r2SCAN meta-GGA predicts that MgRhSb (#216) has a transport spin polarisation P_t (negative for minority spin) of 0.00 %, a minimum plasma energy ħω_p over all directions of 6.72 eV, a ħω_p (largest principal component) of 6.72 eV, a resistivity × mean free path (ρλ) of 8.8 10⁻¹⁶ Ω m², a ρλ along the best axis of 8.8 10⁻¹⁶ Ω m² and a ρ_0λ along the worst transport axis of 8.8 10⁻¹⁶ Ω m². HSE06 hybrid DFT gives Mg2In3CrS8 (R-3m) a calculated VBM–CBM gap of 2.58 eV. r2SCAN meta-GGA gives ScTi2N (#65) a crystallographic density D_x of 4.25 g cm⁻³, an E_hull (compound itself excluded from the hull) of 77 meV per atom, a cohesive energy of 5.57 eV/atom and a density of states at the Fermi level of 0.88 per eV per atom. r2SCAN meta-GGA predicts that Mg2HgCdS4 (#121) has a crystallographic density D_x of 4.22 g cm⁻³, an E_hull (compound itself excluded from the hull) of 27 meV per atom and a cohesive energy of 3.17 eV/atom. r2SCAN+rVV10 gives Sn2WO5 (#14) a bulk modulus B of 33 GPa. r2SCAN meta-GGA predicts that LaAu2Zn3 (#191) has a calculated VBM–CBM gap of 0.00 eV. Boltzmann equation in r2SCAN predicts that yttrium scandium aluminum garnet (#230) has a mode-averaged phonon linewidth normalized by frequency at 300 K with the r2SCAN meta-GGA of 1.5 %. r2SCAN meta-GGA predicts that YCu4Zn2 (#139) has a transport spin polarisation P_t (negative for minority spin) of 0.00 %, a minimum plasma energy ħω_p over all directions of 5.40 eV, a ħω_p (largest principal component) of 5.59 eV, a resistivity × mean free path (ρλ) of 10.5 10⁻¹⁶ Ω m², a ρλ along the best axis of 10.4 10⁻¹⁶ Ω m² and a ρ_0λ along the worst transport axis of 10.7 10⁻¹⁶ Ω m².